Relaxed structures from a DFT study of these cases:
- tricarbonyl(trimethylenemethane)ruthenium adsorbed on a full inhibitor layer of butylphosphonic acid (bound by BuPO3H2 → PC4H10O3* + ½ H2; 5.4 per nm²) on bare Co(0001)
- the reaction Ru(tmm)(CO)3 → Ru(tmm)(CO)2* + CO* (Ru(tmm)(CO)3 = tricarbonyl(trimethylenemethane)ruthenium) at a full inhibitor layer of butylphosphonic acid (bound by BuPO3H2 → PC4H10O3* + ½ H2; 5.4 per nm²) on bare Co(0001)
- the reaction [C4H10O3P]* + Ru(tmm)(CO)3 → [C4H10O3P]Ru(tmm)(CO)2* + CO (Ru(tmm)(CO)3 = tricarbonyl(trimethylenemethane)ruthenium) at a full inhibitor layer of butylphosphonic acid (bound by BuPO3H2 → PC4H10O3* + ½ H2; 5.4 per nm²) on bare Co(0001)
- the reaction Ru(tmm)(CO)3 → C7H5O3Ru* + H* (by C-H scission; Ru(tmm)(CO)3 = tricarbonyl(trimethylenemethane)ruthenium) at a full inhibitor layer of butylphosphonic acid (bound by BuPO3H2 → PC4H10O3* + ½ H2; 5.4 per nm²) on bare Co(0001)
- tricarbonyl(trimethylenemethane)ruthenium adsorbed on a full inhibitor layer of butylphosphonic acid (bound by BuPO3H2 → PC4H10O3* + ½ H2; 5.4 per nm²), less one molecule per cell, on bare Co(0001)
- the reaction Ru(tmm)(CO)3 → C7H5O3Ru* + H* (by C-H scission; Ru(tmm)(CO)3 = tricarbonyl(trimethylenemethane)ruthenium) at a full inhibitor layer of butylphosphonic acid (bound by BuPO3H2 → PC4H10O3* + ½ H2; 5.4 per nm²), less one molecule per cell, on bare Co(0001)
- the reaction [C4H10O3P]* + Ru(tmm)(CO)3 → [C4H10O3P]Ru(tmm)(CO)2* + CO (Ru(tmm)(CO)3 = tricarbonyl(trimethylenemethane)ruthenium) at a full inhibitor layer of butylphosphonic acid (bound by BuPO3H2 → PC4H10O3* + ½ H2; 5.4 per nm²), less one molecule per cell, on bare Co(0001)
- the reaction Ru(tmm)(CO)3 → Ru(tmm)(CO)2* + CO* (Ru(tmm)(CO)3 = tricarbonyl(trimethylenemethane)ruthenium) at a full inhibitor layer of butylphosphonic acid (bound by BuPO3H2 → PC4H10O3* + ½ H2; 5.4 per nm²), less one molecule per cell, on bare Co(0001)

They can include metastable forms and reference structures, such as a clean host or a free molecule. Learned potentials proposed many of the starting structures, and made any amorphous part.

A slab (C35Co112H76O24P7Ru, net moment 201.9 μB), relaxed in r2SCAN+rVV10 with the first 56 atoms held:
255
Lattice="13.0347 0 0 -6.5174 11.2884 0 0 0 30" pbc="T T F"
Co 3.724 0.537 6
Co 10.242 0.537 6
Co -0.466 1.344 6
Co 6.052 1.344 6
Co 1.862 2.15 6
Co 8.38 2.15 6
Co 4.19 2.957 6
Co 10.707 2.957 6
Co 0 3.763 6
Co 6.517 3.763 6
Co 2.328 4.569 6
Co 8.845 4.569 6
Co -1.862 5.375 6
Co 4.655 5.375 6
Co 0.465 6.182 6
Co 6.983 6.182 6
Co -3.724 6.988 6
Co 2.793 6.988 6
Co -1.397 7.794 6
Co 5.121 7.794 6
Co 0.931 8.601 6
Co 7.448 8.601 6
Co -3.259 9.407 6
Co 3.259 9.407 6
Co -0.931 10.213 6
Co 5.586 10.213 6
Co -5.121 11.02 6
Co 1.397 11.02 6
Co 5.121 0.269 8.001
Co 11.638 0.269 8.001
Co 0.931 1.075 8.001
Co 7.448 1.075 8.001
Co 3.259 1.881 8.001
Co 9.776 1.881 8.001
Co -0.931 2.688 8.001
Co 5.586 2.688 8.001
Co 1.397 3.494 8.001
Co 7.914 3.494 8.001
Co 3.724 4.3 8.001
Co 10.242 4.3 8.001
Co -0.465 5.107 8.001
Co 6.052 5.107 8.001
Co 1.862 5.913 8.001
Co 8.38 5.913 8.001
Co -2.328 6.719 8.001
Co 4.19 6.719 8.001
Co 0 7.526 8.001
Co 6.517 7.526 8.001
Co -4.19 8.332 8.001
Co 2.328 8.332 8.001
Co -1.862 9.138 8.001
Co 4.655 9.138 8.001
Co 0.466 9.945 8.001
Co 6.983 9.945 8.001
Co -3.724 10.751 8.001
Co 2.793 10.751 8.001
Co 10.253 0.541 10.026
Co -0.465 1.369 10.03
Co 6.068 1.355 10.04
Co 1.873 2.179 10.044
Co 2.807 6.989 10.031
Co -1.385 7.805 10.023
Co 5.128 7.818 10.038
Co 7.471 8.627 10.037
Co -3.236 9.439 10.039
Co 3.737 0.534 10.066
Co 8.382 2.18 10.053
Co 4.2 2.988 10.052
Co 10.731 2.977 10.06
Co 0.02 3.773 10.134
Co 6.542 3.783 10.082
Co 2.341 4.566 10.094
Co 8.851 4.575 10.111
Co -1.835 5.381 10.075
Co 4.676 5.361 10.082
Co 0.464 6.173 10.074
Co 7.003 6.177 10.051
Co -3.718 6.992 10.051
Co 0.942 8.626 10.056
Co 3.285 9.411 10.06
Co -0.899 10.235 10.064
Co 5.611 10.199 10.086
Co -5.102 11.01 10.075
Co 1.404 11.014 10.082
Co 11.665 0.252 11.914
Co 0.934 1.076 11.888
Co 3.27 1.903 11.921
Co 9.784 1.891 11.922
Co 5.585 2.693 11.938
Co 4.229 6.734 11.912
Co 6.574 7.532 11.885
Co -4.161 8.369 11.93
Co -1.862 9.154 11.931
Co 5.162 0.324 11.992
Co 7.513 1.084 11.984
Co 10.254 4.335 12.002
Co 1.881 5.958 11.96
Co -2.298 6.772 11.951
Co 0.01 7.561 11.964
Co 2.321 8.338 11.955
Co 2.836 10.78 11.974
Co -0.971 2.648 12.067
Co 1.393 3.469 12.106
Co 7.877 3.483 12.073
Co 3.71 4.329 12.089
Co -0.475 5.095 12.089
Co 6.09 5.167 12.052
Co 8.456 5.958 12.068
Co 4.624 9.107 12.09
Co 6.984 9.936 12.088
Co 0.438 9.953 12.074
Co -3.72 10.777 12.079
O 8.759 0.546 13.649
O 1.268 7.159 13.565
O 9.565 5.281 13.74
O 5.064 1.004 13.872
O 5.927 5.657 14.047
O 6.879 9.978 14.031
O -1.016 2.268 14.096
O 1.406 3.018 14.056
O 3.665 4.509 14.146
O -0.457 5.391 14.091
O 0.537 10.055 14.146
O -3.773 11.26 14.051
O 7.927 3.427 14.159
O 4.62 8.834 14.176
P 4.079 0.23 14.745
H 10.861 2.929 14.747
P 0.583 6.319 14.682
H 6.383 6.966 14.709
P 1.656 10.91 14.74
H 1.385 0.476 14.818
H 6.596 3.38 14.819
P 9.039 4.275 14.785
H 3.436 9.525 14.81
H -0.866 10.053 14.78
P 0.304 2.389 14.888
P 4.966 4.796 14.882
H 2.357 5.054 14.906
P 5.966 9.121 14.876
O -1.799 10.14 15.162
O 5.69 3.471 15.286
O 6.668 7.767 15.252
O 0.766 0.987 15.413
O 10.169 3.379 15.358
H -0.941 7.947 15.396
O 2.759 10.026 15.391
O 1.709 5.577 15.475
H 6.841 1.29 15.727
C -0.117 7.426 15.889
H 3.169 1.998 15.973
H 7.706 5.838 15.987
C 7.624 0.629 16.109
H 3.966 6.499 16.145
H 0.655 8.171 16.108
H -0.604 4.125 16.186
H 5.19 10.88 16.195
C 3.788 1.14 16.258
C 8.504 5.148 16.259
H 8.482 1.264 16.361
C -0.035 3.231 16.436
C 4.6 5.648 16.411
C 5.68 9.934 16.444
H 9.357 5.776 16.545
H 4.751 1.553 16.568
H 0.922 3.564 16.847
H 5.538 6.063 16.791
H 6.661 10.201 16.847
H -1.426 6.071 16.941
H 11.365 1.917 16.984
H 3.107 4.209 17.042
H 4 8.676 16.996
H -4.284 11.142 17.04
H 7.216 3.652 17.139
H -0.281 10.576 17.078
C -0.603 6.757 17.172
C 0.631 11.127 17.329
C 3.145 0.345 17.391
C 8.095 4.239 17.422
C -0.799 2.383 17.456
C 3.925 4.789 17.479
C 4.859 9.157 17.471
H 8.898 3.523 17.627
H 0.196 6.145 17.606
H 1.385 10.379 17.6
H -2.695 10.834 17.713
H -0.163 1.566 17.811
H -1.869 8.393 17.758
H 4.645 4.061 17.872
H 5.47 8.355 17.902
H 3.771 10.886 18.098
H 6.192 1.539 18.234
H 2.168 2.066 18.208
H 2.667 6.369 18.178
C -1.065 7.788 18.193
H -1.923 4.024 18.253
H -0.238 8.477 18.396
C 6.887 0.743 18.526
H 7.013 5.771 18.488
C 2.806 1.251 18.568
C -1.27 3.23 18.632
C 3.38 5.655 18.607
C 4.354 10.085 18.569
C 7.791 5.024 18.693
O -4.775 8.453 18.717
H 7.819 1.249 18.802
H 3.723 1.728 18.936
H 8.68 5.593 18.985
H 4.196 6.254 19.026
H 5.207 10.58 19.049
H -0.409 3.737 19.083
H 2.63 8.909 19.154
H 10.161 1.916 19.264
H 1.873 4.271 19.314
H -2.383 6.492 19.323
H 1.178 0.063 19.354
C -1.53 7.154 19.493
H -1.14 10.802 19.481
H 6.42 3.612 19.611
C 3.504 9.38 19.614
C 2.108 0.521 19.704
C 11.035 2.416 19.691
C 2.711 4.851 19.71
C -0.187 11.279 19.727
C 7.355 4.128 19.844
C 7.917 8.373 19.805
H -0.734 6.557 19.949
H 11.681 1.641 20.108
H 8.11 3.365 20.052
H 4.067 8.59 20.117
H 0.502 10.494 20.051
H -3.782 11.009 20.105
H 3.412 4.149 20.168
H -1.834 7.915 20.215
H 3.15 10.077 20.378
H 1.857 1.196 20.526
H 10.691 3.045 20.515
H 2.329 5.499 20.502
H 6.161 0.659 20.574
H 7.199 4.701 20.758
O 5.074 6.336 21.533
C 5.946 7.079 21.531
H -3.269 6.634 21.614
Ru 7.427 8.278 21.66
C 6.413 9.897 21.716
H -2.867 9.079 21.794
O 5.828 10.877 21.811
C 8.943 6.753 22.306
C -3.705 9.132 22.477
H 8.507 5.839 22.691
H -3.839 10.077 22.99
C -4.158 7.933 23.111
C 7.677 8.076 23.876
H 7.215 7.188 24.29
H 7.512 8.997 24.42

A slab (C35Co112H76O24P7Ru, net moment 201.9 μB), relaxed in r2SCAN+rVV10 with the first 56 atoms held:
255
Lattice="13.0347 0 0 -6.5174 11.2884 0 0 0 30" pbc="T T F"
Co 3.724 0.537 6
Co 10.242 0.537 6
Co -0.466 1.344 6
Co 6.052 1.344 6
Co 1.862 2.15 6
Co 8.38 2.15 6
Co 4.19 2.957 6
Co 10.707 2.957 6
Co 0 3.763 6
Co 6.517 3.763 6
Co 2.328 4.569 6
Co 8.845 4.569 6
Co -1.862 5.375 6
Co 4.655 5.375 6
Co 0.465 6.182 6
Co 6.983 6.182 6
Co -3.724 6.988 6
Co 2.793 6.988 6
Co -1.397 7.794 6
Co 5.121 7.794 6
Co 0.931 8.601 6
Co 7.448 8.601 6
Co -3.259 9.407 6
Co 3.259 9.407 6
Co -0.931 10.213 6
Co 5.586 10.213 6
Co -5.121 11.02 6
Co 1.397 11.02 6
Co 5.121 0.269 8.001
Co 11.638 0.269 8.001
Co 0.931 1.075 8.001
Co 7.448 1.075 8.001
Co 3.259 1.881 8.001
Co 9.776 1.881 8.001
Co -0.931 2.688 8.001
Co 5.586 2.688 8.001
Co 1.397 3.494 8.001
Co 7.914 3.494 8.001
Co 3.724 4.3 8.001
Co 10.242 4.3 8.001
Co -0.465 5.107 8.001
Co 6.052 5.107 8.001
Co 1.862 5.913 8.001
Co 8.38 5.913 8.001
Co -2.328 6.719 8.001
Co 4.19 6.719 8.001
Co 0 7.526 8.001
Co 6.517 7.526 8.001
Co -4.19 8.332 8.001
Co 2.328 8.332 8.001
Co -1.862 9.138 8.001
Co 4.655 9.138 8.001
Co 0.466 9.945 8.001
Co 6.983 9.945 8.001
Co -3.724 10.751 8.001
Co 2.793 10.751 8.001
Co 3.738 0.543 10.049
Co 10.255 0.542 10.02
Co -0.464 1.376 10.025
Co 6.073 1.376 10.041
Co 1.879 2.184 10.048
Co -3.718 6.991 10.049
Co 2.811 6.991 10.036
Co -1.382 7.8 10.022
Co 5.13 7.818 10.046
Co 7.47 8.626 10.041
Co -3.232 9.435 10.026
Co -0.892 10.223 10.035
Co 8.375 2.178 10.067
Co 4.201 2.98 10.085
Co 10.726 2.981 10.057
Co 0.02 3.775 10.135
Co 6.529 3.778 10.097
Co 2.341 4.565 10.096
Co 8.844 4.573 10.105
Co -1.838 5.381 10.077
Co 4.67 5.359 10.083
Co 0.466 6.172 10.068
Co 7.002 6.175 10.052
Co 0.951 8.627 10.055
Co 3.288 9.415 10.059
Co 5.615 10.2 10.088
Co -5.105 11.012 10.067
Co 1.399 11.023 10.098
Co 5.199 0.296 11.911
Co 11.662 0.261 11.908
Co 0.914 1.082 11.875
Co 9.786 1.9 11.915
Co 4.234 6.736 11.918
Co 6.582 7.538 11.895
Co -4.154 8.377 11.931
Co -1.852 9.157 11.923
Co 3.218 1.865 11.963
Co 5.547 2.659 12.02
Co 10.241 4.341 12.004
Co 6.079 5.166 12.044
Co 1.88 5.961 11.958
Co -2.304 6.78 11.954
Co 0.015 7.565 11.952
Co 2.338 8.338 11.963
Co -3.697 10.765 12.038
Co 2.843 10.775 11.97
Co 7.535 1.083 12.054
Co -0.977 2.663 12.063
Co 1.383 3.485 12.113
Co 7.859 3.492 12.07
Co 3.702 4.315 12.098
Co -0.484 5.111 12.084
Co 8.449 5.96 12.059
Co 4.65 9.123 12.09
Co 0.45 9.944 12.073
Co 7.015 9.959 12.086
O 1.275 7.189 13.558
O 8.798 0.538 13.671
O 2.952 0.559 13.735
O 9.552 5.293 13.744
O 5.377 1.267 13.791
O 5.866 5.82 14.012
O -1.052 2.313 14.099
O 1.341 3.143 14.078
O -0.497 5.465 14.085
O 6.954 10.176 14.109
O 7.886 3.463 14.163
O 3.656 4.577 14.159
O 4.714 8.961 14.183
O 0.529 10.085 14.162
P 4.231 0.614 14.584
P 0.554 6.38 14.673
H 6.438 7.094 14.681
H -0.908 10.246 14.674
H 0.729 0.29 14.803
H 10.827 2.944 14.751
H 6.584 3.532 14.84
P 9.012 4.296 14.788
H 3.476 9.562 14.816
P 1.671 10.91 14.754
P 0.262 2.467 14.897
P 4.937 4.958 14.885
H 2.297 5.095 14.929
P 6.043 9.24 14.9
O -1.842 10.454 15.009
O 6.786 7.891 15.195
O 0.728 1.071 15.43
O 10.126 3.384 15.363
O 5.72 3.697 15.369
H -0.93 8.067 15.352
O 2.755 9.992 15.396
O 1.66 5.631 15.491
H 6.929 1.342 15.749
H 3.175 2.277 15.836
C -0.139 7.511 15.865
H 7.632 5.816 15.988
C 7.668 0.634 16.132
C 3.852 1.463 16.112
H 3.848 6.658 16.085
H 0.654 8.225 16.11
H -0.638 4.202 16.19
H 5.243 10.958 16.246
C 8.469 5.172 16.258
H 8.552 1.223 16.408
C -0.067 3.311 16.447
C 4.531 5.855 16.379
H 4.772 1.93 16.466
H 9.293 5.847 16.521
C 5.732 10.009 16.489
H 5.447 6.331 16.739
H 2.387 0.023 16.802
H 0.89 3.657 16.847
H -1.512 6.181 16.864
H 6.705 10.275 16.913
H 11.333 2.013 17.023
H 4.049 8.742 17.016
H -0.289 10.593 17.034
H 3.129 4.348 17.057
C -0.678 6.843 17.126
C 3.246 0.571 17.197
H 7.289 3.606 17.163
C 0.617 11.134 17.327
C 8.117 4.265 17.44
C -0.821 2.476 17.482
C 3.909 4.992 17.476
C 4.891 9.237 17.504
H -2.538 11.109 17.507
H 0.094 6.207 17.574
H 1.351 10.379 17.627
H 8.969 3.619 17.673
H -1.922 8.501 17.701
H -0.187 1.656 17.833
H 4.673 4.322 17.888
H 5.496 8.451 17.969
H 2.121 2.18 18.058
H 2.554 6.508 18.136
C -1.138 7.875 18.145
H 3.76 10.962 18.061
H 6.127 1.533 18.197
H -1.914 4.136 18.288
C 2.811 1.401 18.399
H 6.905 5.739 18.445
H -0.301 8.544 18.372
C 6.827 0.75 18.514
C 3.306 5.846 18.582
O -4.797 8.506 18.638
C 4.351 10.189 18.566
C -1.271 3.33 18.661
C 7.729 5.055 18.686
H 7.743 1.272 18.813
H 3.68 1.928 18.811
H 8.569 5.692 18.984
H 4.082 6.499 18.997
H 5.186 10.715 19.042
H 1.249 0.075 19.099
H -0.398 3.824 19.106
H -2.492 6.584 19.238
H 2.643 8.996 19.168
H 10.149 2.035 19.302
H 1.879 4.383 19.296
C -1.64 7.24 19.431
H -1.203 10.783 19.431
C 2.142 0.574 19.486
H 6.442 3.566 19.602
C 3.497 9.505 19.623
C 11.031 2.527 19.724
C 2.678 5.017 19.691
C 7.92 8.451 19.735
C -0.27 11.285 19.703
C 7.331 4.154 19.847
H -0.86 6.638 19.906
H -3.705 11.085 19.863
H 11.671 1.745 20.139
H 8.133 3.453 20.089
H -1.959 8.001 20.145
H 0.425 10.519 20.059
H 3.418 4.362 20.16
H 4.068 8.751 20.17
H 1.837 1.192 20.333
H 3.115 10.225 20.35
H 6.035 0.67 20.537
H 2.253 5.649 20.474
H 10.698 3.159 20.551
H 7.109 4.733 20.745
O 5.073 6.465 21.478
C 5.953 7.198 21.471
H -3.269 6.721 21.579
Ru 7.442 8.387 21.594
C 6.446 10.017 21.639
H -2.846 9.171 21.738
O 5.873 11.003 21.738
C 8.941 6.856 22.266
C -3.688 9.235 22.416
H 8.493 5.95 22.657
H -3.818 10.184 22.921
C -4.154 8.045 23.057
C 7.677 8.204 23.814
H 7.205 7.325 24.233
H 7.516 9.132 24.348

A slab (C28Co112H70O21P7, net moment 202 μB), relaxed in r2SCAN+rVV10 with the first 56 atoms held:
238
Lattice="13.0347 0 0 -6.5174 11.2884 0 0 0 27.5" pbc="T T F"
Co 3.724 0.537 6
Co 10.242 0.537 6
Co -0.466 1.344 6
Co 6.052 1.344 6
Co 1.862 2.15 6
Co 8.38 2.15 6
Co 4.19 2.957 6
Co 10.707 2.957 6
Co 0 3.763 6
Co 6.517 3.763 6
Co 2.328 4.569 6
Co 8.845 4.569 6
Co -1.862 5.375 6
Co 4.655 5.375 6
Co 0.465 6.182 6
Co 6.983 6.182 6
Co -3.724 6.988 6
Co 2.793 6.988 6
Co -1.397 7.794 6
Co 5.121 7.794 6
Co 0.931 8.601 6
Co 7.448 8.601 6
Co -3.259 9.407 6
Co 3.259 9.407 6
Co -0.931 10.213 6
Co 5.586 10.213 6
Co -5.121 11.02 6
Co 1.397 11.02 6
Co 5.121 0.269 8.001
Co 11.638 0.269 8.001
Co 0.931 1.075 8.001
Co 7.448 1.075 8.001
Co 3.259 1.881 8.001
Co 9.776 1.881 8.001
Co -0.931 2.688 8.001
Co 5.586 2.688 8.001
Co 1.397 3.494 8.001
Co 7.914 3.494 8.001
Co 3.724 4.3 8.001
Co 10.242 4.3 8.001
Co -0.465 5.107 8.001
Co 6.052 5.107 8.001
Co 1.862 5.913 8.001
Co 8.38 5.913 8.001
Co -2.328 6.719 8.001
Co 4.19 6.719 8.001
Co 0 7.526 8.001
Co 6.517 7.526 8.001
Co -4.19 8.332 8.001
Co 2.328 8.332 8.001
Co -1.862 9.138 8.001
Co 4.655 9.138 8.001
Co 0.466 9.945 8.001
Co 6.983 9.945 8.001
Co -3.724 10.751 8.001
Co 2.793 10.751 8.001
Co -0.445 1.343 10.034
Co 6.065 1.34 10.043
Co 8.363 2.154 10.042
Co 10.725 2.981 10.036
Co 6.513 3.801 10.039
Co 8.86 4.59 10.033
Co -1.833 5.38 10.043
Co -3.71 6.996 10.007
Co -1.373 7.798 10.034
Co 7.464 8.605 10.048
Co -3.234 9.428 10.032
Co 3.27 9.442 10.045
Co -5.088 11.012 10.027
Co 3.721 0.547 10.131
Co 10.25 0.541 10.08
Co 1.891 2.176 10.056
Co 4.164 2.965 10.1
Co 0.028 3.789 10.056
Co 2.353 4.589 10.086
Co 0.472 6.185 10.095
Co 6.957 6.185 10.06
Co 2.819 6.988 10.058
Co 5.114 7.795 10.081
Co 0.92 8.616 10.066
Co -0.896 10.234 10.059
Co 5.607 10.243 10.057
Co 1.421 11.023 10.133
Co 4.664 5.379 10.157
Co 1.018 1.071 11.895
Co 9.744 1.936 11.921
Co -0.937 2.663 11.922
Co 5.625 2.718 11.89
Co 7.931 3.554 11.942
Co 8.366 5.977 11.918
Co -2.317 6.719 11.932
Co -4.136 8.298 11.925
Co 2.357 8.367 11.888
Co -1.829 9.107 11.921
Co 5.162 0.258 12.007
Co 11.66 0.358 12.032
Co 7.444 1.113 12.027
Co 1.384 3.45 11.998
Co 10.216 4.343 11.985
Co -0.523 5.034 12.049
Co 1.88 5.936 12.013
Co 0.01 7.51 12.039
Co 6.549 7.575 11.988
Co 4.688 9.199 11.966
Co 6.986 9.955 11.978
Co -3.756 10.642 12.04
Co 3.691 4.288 12.113
Co 6.069 5.115 12.127
Co 4.176 6.761 12.084
Co 0.48 9.942 12.085
Co 2.841 10.775 12.115
Co 3.363 1.832 12.209
O 9.335 3.304 13.523
O 6.033 8.932 13.565
O 1.032 6.803 13.672
O 4.49 0.847 13.818
O 11.878 1.461 13.848
O 1.297 2.113 13.761
O -0.574 4.886 14.077
O 0.554 9.808 14.122
O -3.903 10.482 14.127
O 2.949 10.59 14.123
O 3.614 4.088 14.175
O 6.018 4.913 14.189
O 4.249 7.346 14.323
O 7.509 1.85 14.417
P 0.175 1.533 14.638
P 0.413 5.841 14.72
H -0.721 9.909 14.692
H -5.134 10.971 14.671
H 10.589 1.512 14.792
P 8.743 2.645 14.791
H 6.514 6.214 14.793
P 5.505 8.093 14.76
P -2.647 11.091 14.766
H 2.307 4.695 14.872
P 1.841 9.968 14.949
H 6.183 2.411 14.973
P 4.902 4.221 14.986
H 2.941 8.052 14.965
O 0.565 0.115 15.137
O -1.665 9.949 15.133
O 6.64 7.121 15.232
O 9.874 1.783 15.443
O 5.433 2.843 15.501
O 1.59 5.103 15.452
O 2.301 8.579 15.531
H -1.202 7.325 15.582
H 7.708 4.587 15.674
H 4.585 9.964 15.845
H -0.815 3.267 15.869
C 8.467 3.897 16.04
C -0.354 6.789 16.024
H 7.356 0.435 16.136
H 2.775 1.406 16.121
C -0.122 2.467 16.139
H 9.41 4.455 16.096
H 3.897 5.928 16.247
C 5.27 9.174 16.163
C 3.474 0.589 16.324
H 0.387 7.536 16.316
H 6.237 9.657 16.317
H 0.815 2.957 16.42
C 4.525 5.077 16.515
C 1.45 10.875 16.451
H 4.403 1.063 16.652
H 8.907 0.008 16.818
H 5.459 5.481 16.914
H 11.54 0.994 16.957
H -1.573 5.263 16.957
H 2.986 3.675 17.114
H -4.534 10.506 17.08
C -0.774 5.959 17.236
H -0.174 9.636 17.167
C -0.666 1.622 17.296
H 7.153 2.774 17.332
H 3.892 7.914 17.263
C 8.094 3.328 17.409
C 4.801 8.49 17.447
C -3.577 10.933 17.399
H -2.885 10.092 17.524
H 0.112 0.939 17.648
C 3.827 4.213 17.566
H 0.071 5.343 17.564
C 0.742 10.093 17.555
H 8.856 2.611 17.733
H 5.568 7.784 17.785
H 4.519 3.45 17.939
H 1.382 9.276 17.906
H 11.108 3.176 18.06
H 7.176 5.129 18.148
H -2.133 7.385 18.106
H 3.762 10.211 18.185
H 2.604 5.802 18.321
H 6.263 0.532 18.352
C -1.147 2.506 18.439
C -1.231 6.834 18.397
C 7.95 4.42 18.462
H 8.879 4.998 18.512
C 4.522 9.508 18.544
H 2.138 1.249 18.585
H -0.462 7.589 18.588
C 2.761 0.359 18.733
C 3.308 5.062 18.721
H 5.421 10.107 18.723
C 0.384 11.008 18.723
H -0.328 3.156 18.765
H 7.813 0.202 19.098
H 3.735 0.73 19.076
H 4.139 5.632 19.152
H 10.489 1.112 19.337
H 1.781 3.679 19.391
H -2.244 5.274 19.527
H -1.244 9.81 19.504
H -5.362 10.401 19.48
C 11.353 1.717 19.625
C -1.481 6.042 19.674
H 3.139 8.289 19.682
H 6.673 3.292 19.802
C 7.611 3.854 19.834
C 2.631 4.232 19.801
C 4.053 8.868 19.842
C -4.376 10.753 19.796
C -0.322 10.278 19.856
H 12.112 1.037 20.021
H -0.568 5.534 19.998
H -3.757 9.87 19.976
H 8.392 3.17 20.176
H 3.322 3.498 20.226
H 4.808 8.186 20.24
H 0.312 9.488 20.269
H 11.044 2.38 20.436
H -1.811 6.689 20.488
H 7.504 4.642 20.582
H 2.262 4.855 20.617
H 3.844 9.619 20.606
H -0.582 10.956 20.672
H -4.497 11.276 20.746
